Simulation summary

When the CoAg(10-10) surface (#164) (9.3 Å film) is calculated with DFT-PBEsol, the density of states within about 0.2 eV of the Fermi level is 0.810 states/eV per atom, the spin polarisation near the Fermi level is -59.99 % and the largest spin moment on one atom is 1.758 μB.